Simulation summary

Fe2Co [P4/mmm, No. 123], (101) slab by r2SCAN meta-GGA -> surface energy 2.9 J/m²